Simulation summary

Compound	System	Functional	Remark	Fermi-referenced Ru 3d5/2 XPS binding energy calibrated to a single measured peak [eV]	EB(Ru 3d5/2) − EB(substrate Ru 3d5/2) [eV]
clean Ru(0001)	surface Ru atom (bonded to 9 Ru, and to 2 O of the adsorbate; 0.1 Å above the adsorbate-free surface's top heavy atom; one of 2 alike) beside intact adsorbed RuO4, surface coverage 0.99 nm⁻²	PBEsol ΔSCF on r2SCAN+rVV10 geometries	its lab check passed, but had no case like this; partly dissociated, with a bond stretched by over 18%; at best metastable, as a reacted form is lower	280.23	0.23